First-principles data

Q: What does r²SCAN+rVV10 give for a 3-atom Pd cluster on Si(111), with one CH3 on each top Si atom (lowest flat-lying form) (remark: may include a change of the surface itself; a lower flat form between the capping groups may have been missed; the flat form may be barely stable, or a saddle)?
A: The shortest Pd-Pd distance within the cluster is 2.68 Å, the shortest distance to a surface H atom is 1.95 Å, the net Bader charge on the cluster is 0.02 e, the net Hirshfeld spin moment on the cluster is 0.0 μB and the adhesion energy against the free cluster frozen in this shape (positive if bound) is 1.06 eV.